Within GGA-PBEsol, a self-supporting film (orientation (110), thickness 0.8 nm) of CoAl [Pm-3m] (4 atomic layers, with 8.9 Cl atoms/nm² adsorbed in an ordered layer on the top face) is found to have an adsorbate height h_Cl measured from the film's topmost atom of 1.72 Å, a shortest Cl–Co adsorbate–substrate distance of 2.24 Å and a shortest Cl–Al adsorbate–substrate distance of 2.43 Å.